α-quartz SiO2(0001) with 9.7 geminal silanols per nm², 9.7 per nm² of which had OH swapped for Cl, recoil ejection of SiCl3 from the surface, one run with SiCl3 recoiling as a unit at an initial 15.58 eV along the outward normal, bound to the surface by 1 Si–O bond, its Si starting 1.94 Å below the uppermost atom, 1.44 nm² supercell at 0 K by r2SCAN molecular dynamics -> ΔE_pot at 218.84 fs 8.42 eV, ΔE_pot at 269.05 fs 9.79 eV, ΔE_pot at 317.05 fs 8.92 eV, ΔE_pot at 364.71 fs 8.10 eV, ΔE_pot at 409.71 fs 8.76 eV
(-201) surface of θ (C2/m) Al2O3, water chemical potential of -1.0 eV referenced to the isolated H2O molecule at 0 K, most stable termination found by r2SCAN+rVV10 (remark: not checked against measurements) -> water areal density 9.7 H2O per nm²
monoclinic ZrO2 [P2_1/c], La-vacancy pair (LaZr–VO), charge -1, on the O site with 3 Zr at 2.05 to 2.16 Å, atom: Zr with 6 O at 2.05 to 2.31 Å, 2.2 Å from the defect by HSE06 ΔSCF on r2SCAN geometries (remark: such values missed their lab check, which had only other elements) -> Zr 3d BE shift vs. pristine crystal -1.66 eV
hydroxylated β-Ga2O3(010) at a terminal OH coverage of 5.8 nm⁻² and a bridging OH coverage of 5.8 nm⁻², C atom (in C4H10Ga; bonded to 3 H and C; C-C 1.54 Å) of the adsorbed product of the step O-H* + GaEt3 → O-GaEt2* + C2H6, adsorbate coverage of 0.73 per nm² by PBEsol ΔSCF on r2SCAN+rVV10 geometries (remark: its lab check passed, but had no case like this; the product may have lower forms) -> C 1s BE (vs. E_vac of the adsorbate-free surface, one-point calibration to experiment) 289.48 eV
perovskite SrTiO3 with 6 Sr replaced by Ca and 6 Ti by Hf in a supercell of 8 formula units, SG P1, 1 SQS cell, unstressed, pc axes a ≤ b ≤ c by PBEsol on r2SCAN+rVV10 geometries (remark: not checked against measurements) -> average strontium Born charge along a 2.42 e, average Sr Born charge Z* parallel to b 2.48 e, site-averaged BEC of Sr along c 2.52 e, average calcium Born charge along a 2.41 e, average Ca Born charge Z* parallel to b 2.45 e, site-averaged BEC of Ca along c 2.49 e
amorphous InGaZnO4 with 6.9 OH per nm², band of the O-H stretch of OH bonded to two Ga (one mode per cell) at the reacting site after the step O-GaMe2* + H2O → O-GaMe(OH)* + CH4 (earlier: GaMe3 binds at O-H and loses Me as CH4), 1.2 nm² cell by rev-vdW-DF2 (remark: not checked against measurements; one small patch, and a learned potential made the glass; the product may have lower forms) -> absolute IR intensity A per cell (E-field perpendicular to the surface) 11 km/mol
ordered Ga0.875Al0.125As [F-43m], substitutional C on the Ga site (CGa), alloy with ordered site occupancy, 4a crystallographic site with 4 adjacent arsenic atoms, 2.46 Å away on average by DD-RSH-CAM (remark: a further charge may be stable; this method missed its lab check) -> maximum stable charge state, q_max 1 e, lowest stable charge state q -1 e
the reaction cyclo[CCCCHCHCH]* → cyclo[CCCCCHCH]* + H* on Si/Ti-terminated Ti5Si3(0001) by RPBE//rev-vdW-DF2 (remark: the program warned about an electronic state) -> forward activation barrier from the adsorbed reactant 2.42 eV
amorphous In-Ga oxide (In:Ga = 2:1), O atom (bonded to 2 In and 2 Ga; 3.65 Å from the defect) at an O vacancy with one H 2.8 Å away (charge -1; as H on metal; the missing O was bonded to 2 In and 2 Ga; the metals nearest to the vacant site are In at 1.8 Å, Ga at 1.9 Å, In at 2.2 Å, Ga at 2.5 Å and Ga at 3.6 Å) by HSE06 on r2SCAN geometries (remark: such values missed their lab check; a learned potential made the glass; metals trap two of the electrons, and in HSE06 such forms are almost never as stable as charge +1; includes a lasting rearrangement of the glass) -> ¹⁷O QCC (C_Q) 3.83 MHz
the aqueous cleavage of the Ga-As bond of Ga(OH)2(H2O)-AsH2 (a cluster model of GaAs) by HF, 6 further explicit waters, etchant at 1 mol/L, a path on which the metal first binds the new group by ωB97M-V/SMD//B3LYP-D4 (remark: this method missed its lab check; the change with temperature is unreliable; the metal has fewer neighbors than in many solids, so may react far more easily than its film; the metal may hold too few waters; ωB97M-V's barriers on metals are below measured ones) -> ΔG‡ at 80 °C (maximum rise in G from the reactants or any prior minimum) 74.7 kJ mol⁻¹, log10 of the pseudo-first-order Eyring rate constant per bond in s⁻¹ at 80 °C and 1 mol/L etchant 1.8
H/Ge(100)-(2×1) with H-Ge-Ge-H dimers, etch step (*Ge)2(*GeH)Ge(OCH3) + HCl(g) → (*Ge)2GeCl(OCH3) + *GeH2 (HCl breaking the Ge-Ge dimer bond), simulation cell of 1.28 nm² by transition-state theory on HSE06-D3(BJ)//r2SCAN+rVV10 (remark: r2SCAN+rVV10 missed its lab check on barriers) -> log10(r/s⁻¹) for barrier crossing per vacant site from the gas at 1 Torr and 25 °C -15.3, log10(r/s⁻¹) for barrier crossing per vacant site from the gas at 1 Torr and 250 °C -7.4, log10(r/s⁻¹) for barrier crossing per vacant site from the gas at 1 Torr and 600 °C -3.0
clean germanium (001) surface with a 2×1 reconstruction, reaction SiHCl3(g) → SiCl3* + H* (dissociative adsorption; SiCl3 goes to the Sn atom and H to the Ge atom) at neighbouring atoms of two dimers in one row (bare Ge and bare Sn), A = 2.56 nm² per surface cell by transition-state theory on rev-vdW-DF2//r2SCAN+rVV10 (remark: r2SCAN+rVV10 missed its lab check on barriers) -> log10(rate/s⁻¹) per free site from the gas at 1 Torr, 300 °C -1.7, log10(rate/s⁻¹) per free site from the gas at 1 Torr, 400 °C -1.3, log10(rate/s⁻¹) per free site from the gas at 1 Torr, 500 °C -1.0, log10 k_ads→TS (k in s⁻¹) at 300 °C 6.5, log10 k_ads→TS (k in s⁻¹) at 400 °C 7.2, log10 k_ads→TS (k in s⁻¹) at 500 °C 7.8
vapor-phase ligand metathesis of Ti(CH3)3Br with Al(CH3)3 giving Ti(CH3)4 and Al(CH3)2Br by collision-limit rate theory on PBE0-D3(BJ)//ωB97X-D3(BJ) (remark: not checked against measurements; no saddle was found, and the real rate may be far lower) -> log10 rate constant (upper bound, cm3 molecule-1 s-1, 100 °C, high-P limit) -14.0, log10 rate constant (upper bound, cm3 molecule-1 s-1, 200 °C, high-P limit) -13.0, log10 rate constant (upper bound, cm3 molecule-1 s-1, 300 °C, high-P limit) -12.3, log10 rate constant (upper bound, cm3 molecule-1 s-1, 400 °C, high-P limit) -11.9
amorphous Ga-Zn-O with Ga:Zn = 2:1, Ga atom (bonded to 4 O; 3.74 Å from the defect) at an O vacancy with one H 2.3 Å away (charge -1; as H on metal; the missing O was bonded to 2 Ga and 1 Zn; the metals nearest to the vacant site are Zn at 1.2 Å, Ga at 1.7 Å, Ga at 2.5 Å, Ga at 3.0 Å and Ga at 3.1 Å) by LAK on r2SCAN geometries (remark: such values missed their lab check; a learned potential made the glass; metals trap two of the electrons) -> C_Q (e²qQ/h) of ⁷¹Ga -6.7 MHz
4H-SiC [P6_3mc], Be-Ti pair (BeSi–TiSi), 4H polytype, charge -1, spin 1/2, on the hexagonal site of Si and the quasi-cubic site of Si, about C1 symmetry, nucleus: C with 4 Si at 1.89 to 1.90 Å, 2.96 Å from the atom with the most spin by PBEsol on HSE06 geometries -> A_iso(¹³C) 7.79 MHz, ¹³C anisotropic hyperfine parameter b (A∥ = a + 2b) 6.60 MHz, ∫(ρ↑ − ρ↓) dV over the atom's Voronoi cell 0.059 electrons
Ta2N [P-31m], interstitial P, most stable site, P takes a site of N and pushes that atom out, P next to 6 Ta, host N displaced off the lattice sites, P taken from P2 gas by RPBE on rescaled r2SCAN geometries (remark: not checked against measurements; the lowest interstitial has a host atom off its site, which may take a high barrier to reach; in the undisturbed crystal it would dissolve less, bind to vacancies more strongly and perhaps move faster) -> dissolution energy neglecting zero-point vibrations 1.67 eV, energy of dissolution (r2SCAN ZPVE included) 1.74 eV
aqueous equilibrium [Co(NO3)2(H2O)3] + NO3⁻ ⇌ [Co(NO3)3(H2O)3]⁻, ligand, in any protonation state: nitrate by ωB97M-V/SMD//B3LYP-D4 with no outer waters (remark: this method missed its lab check; the method's mean absolute error on like measurements is 9.3 log units) -> common logarithm of the equilibrium binding constant at 25 °C -0.6, ΔrG° at 25 °C 3.2 kJ mol⁻¹
HCl on Si-terminated NiSi2(111) with 10.4 preadsorbed Si atoms per nm², in-plane cell area 1.15 nm² by rev-vdW-DF2 (remark: this method missed its lab check on clean surfaces) -> ΔE_ads (negative for stable adsorption) -0.40 eV, E_ads − E_ads(clean surface), positive if weaker -0.21 eV
fluorosilicate glass (SiOF) with 7% F (modelled as Si36F8O68), reaction Si-F + H2S → Si-SH + HF of one molecule with one Si-F bond, at one 1.58 Å bond picked as typical, with the attacked Si bonded to F at 1.58, O at 1.60, O at 1.60 and O at 1.62 Å, and the leaving F to 1 Si by PBE0-D3(BJ) on r2SCAN+rVV10 geometries (remark: barely checked against measurements; the glass is a bond-switching model; probably about 0.2 eV too low, to judge by coupled cluster on molecules) -> relative TS energy ΔETS (w.r.t. the gas-phase reactant and guest-free glass) 1.77 eV, energy barrier relative to the most stable pre-reaction complex at the bond 2.27 eV
zinc blende BAs, interstitial H atom (H(i)), spin-polarized, total moment 1 μB at charge state 0 and 0 μB at charge state -1, not the lowest-energy structure but a metastable one at charge state -1 by HISS (remark: such values missed their lab check) -> structural relaxation energy of the q = 0 state from the atomic positions of the q = -1 state 0.22 eV, dimensionless Huang–Rhys coupling constant S for the defect relaxing in charge state 0 from its charge -1 geometry 9.5, accepting-mode phonon energy ħΩ for charge state 0, along the 0/-1 configuration coordinate 23 meV, structural relaxation energy of the q = -1 state from the atomic positions of the q = 0 state 0.17 eV, dimensionless Huang–Rhys coupling constant S for the defect relaxing in charge state -1 from its charge 0 geometry 8.7, accepting-mode phonon energy ħΩ for charge state -1, along the 0/-1 configuration coordinate 20 meV
adsorbate-free monoclinic HfO2(001) surface, ordered monolayer of the alcohol C10H5F17O (R-OH → RO* + H*, R = 1H,1H,2H,2H-perfluorodecyl, H* on a surface anion), molecular coverage 1.9 nm⁻², 1 per periodic cell by rev-vdW-DF2 (remark: the reference surface relaxed to a lower form) -> number of gauche dihedrals in the tail chains 0 per cell, mean number of surface anchoring bonds 1 per molecule, molecule–substrate bond length d(O–Hf) 2.01 Å
non-crystalline SiOCN with 11 atom % H (represented by Si40O40N18C10H14), reaction Si-C + H2S → Si-SH + H-C of one molecule with one Si-C bond, one typical site, d(Si–C) = 1.86 Å, ∠Si–C–X = 109°, 110° and 112° to this bond, attacked Si coordination 2 O + 1 N + 1 C, leaving C coordination 2 H + 2 Si by r2SCAN+rVV10 (remark: this method missed its lab check on reaction energies; the glass is a bond-switching model) -> overall reaction energy from the free gas molecule and guest-free glass to the product (negative if downhill) 0.04 eV
Nb [Im-3m], Fe on Nb's site at the top of the slip by 1/2[1-11] on (110) by RPBE on r2SCAN geometries (remark: not checked against measurements; this method finds another magnetic state) -> E_seg at the site nearest the fault plane, negative for binding 0.056 eV
SnS-type SnSiSeTe monolayer with an upper Si–Se sublayer and a lower Sn–Te sublayer, off-centring reoriented along the zigzag axis, fixed polar-form cell by PBEsol (remark: not checked against measurements; the gap closes away from the polar form, so it's sensitive to the k-mesh) -> energy relative to the polar phase 247.45 meV per 4-atom cell
the reaction AlH3(N(CH3)3)* → AlH3* + N(CH3)3* on Al-terminated θ-CuAl2(001) precovered with 1.1 hfac per nm², 1.83 nm² cell, hfac: hexafluoroacetylacetonate by harmonic transition-state theory on optB88-vdW//rev-vdW-DF2 (remark: the same calculation in rev-vdW-DF2 missed its lab check on clean surfaces' barriers; the saddle has no imaginary mode on a rigid slab; may be too fast, as any rise to the separated fragments isn't counted) -> log10 k_fwd (s⁻¹) at 200 °C 2.9, log10 k_fwd (s⁻¹) at 300 °C 4.8, log10 k_fwd (s⁻¹) at 400 °C 6.1, common logarithm of the reaction probability per surface collision from the gas phase at 300 °C, layer blocking not included 0.0
amorphous 2:1:2 indium-gallium-zinc oxide, Zn atom (bonded to 4 O; 2.68 Å from the defect) at an O vacancy holding one H (charge +1; as H on metal; the missing O was bonded to 1 In, 1 Ga and 1 Zn; nearest metals Ga at 1.9 Å, Zn at 2.2 Å, Zn at 2.7 Å, In at 3.0 Å and Ga at 3.7 Å) by r2SCAN (remark: not checked against measurements; a learned potential made the glass; without the cell's charged background, about 0.2 eV higher per unit of positive charge; with the core hole its sign may differ) -> initial-state Zn 1s binding energy relative to the average for zinc in the defect-free film 0.55 eV, defect-induced initial-state shift in the Zn 1s binding energy of the same atom -0.18 eV
gaseous ScI, name: scandium monoiodide by binary-encounter-Bethe (BEB) theory on G0W0 levels//ωB97X-D3(BJ) (remark: not checked against measurements; a ground state's spin is unsure) -> total ionization cross section at an incident electron energy of 50 eV 11.4 Å², total ionization cross section at an incident electron energy of 70 eV 11.0 Å², total ionization cross section at an incident electron energy of 100 eV 9.97 Å², total ionization cross section at an incident electron energy of 200 eV 7.25 Å², total ionization cross section at an incident electron energy of 500 eV 4.02 Å², total ionization cross section at an incident electron energy of 1000 eV 2.38 Å²
the reaction Ni(CH3CH(CH3)NCHCHNC(CH3)CH3)* → Ni* + CH3CH(CH3)NCHCHNC(CH3)CH3* on Al-terminated Ni2Al3(10-11) by harmonic transition-state theory on RPBE//rev-vdW-DF2 -> log10 k_fwd (s⁻¹) at 200 °C 6.5, log10 k_fwd (s⁻¹) at 300 °C 7.6, log10 k_fwd (s⁻¹) at 400 °C 8.3, log10 of the reverse rate constant in s⁻¹ at 300 °C, per site at unit coverages 3.0
MeCp adsorbed on Si-terminated HfSi(210) (axes b < c < a) by optB88-vdW//rev-vdW-DF2 (remark: the same calculation in rev-vdW-DF2 missed its lab check) -> ΔE_form (ref. CH4(g) and H2(g)) 4.77 eV
reaction SiH3CH3* → CH3* + SiH3* on Ni/Si-terminated NiSi(111) precovered with 1.7 CH2CHCH2 per nm², in-plane cell area 1.16 nm² by optB88-vdW//rev-vdW-DF2 (remark: the same calculation in rev-vdW-DF2 missed its lab check on clean surfaces' barriers) -> forward activation barrier from the adsorbed reactant 1.09 eV, transition-state energy relative to the separately adsorbed products 2.26 eV, Ea,app (from the gas-phase reactant) 0.67 eV
OsAl [Pm-3m], free-standing (110) slab, 1.06 nm thick,, 5 atomic layers thick, [001] transport direction, T = 300 K by PBEsol + non-self-consistent spin-orbit coupling on rescaled r2SCAN geometries (remark: not checked against measurements) -> ballistic-limit G/W (chemical potential shift Δμ = -0.2 eV) 13.9 G₀/nm, ballistic-limit G/W (chemical potential shift Δμ = -0.1 eV) 13.8 G₀/nm, ballistic-limit G/W (chemical potential shift Δμ = +0.1 eV) 13.0 G₀/nm, ballistic-limit G/W (chemical potential shift Δμ = +0.2 eV) 11.9 G₀/nm
TiN(111), with a full layer of O in the places of the next N, and H on one O in three, reaction O-H* + TiCl4 → O-TiCl3* + HCl (first ligand exchange), A = 0.93 nm² per surface cell by RPBE//r2SCAN+rVV10 (remark: not checked against measurements; a structure isn't fully relaxed) -> net reaction energy including product desorption, from separated reactants to separated products 0.45 eV, energy of desorption of the gaseous product -0.02 eV